Simulation summary

Compound  Symmetry  Case  Theory  Remark  Total magnetic moment per atom [μ_B/atom]  expt.
Co2AgSn  Fm-3m  -  LAK  not the ground state; doubtful: the cell isn't fully relaxed  0.89  -
TiVO4  Pc  +2.25% biaxial strain in the (001) plane, other dimensions held  PBE  -  0.17  -
TiAl3N4  P-43m  -  PBEsol  -  0.04  -
Mn5Ge3  P63/mcm  -  PBE  -  1.65  saturation moment per atom 1.56 μB (hexagonal Mn5Si3 (D8_8) type, earlier measurement)
TaMn2 Laves phase  -  -  PBE  doubtful  0.00  -
Mn2Sb2O5  P-3m1  at 4.5 GPa  MS2  -  1.11  -
LiMn3Fe4O12  Im-3  -  r2SCAN  -  1.50  -
RuFe2Pd  P4/mmm  -  AM05  doubtful  0.00  -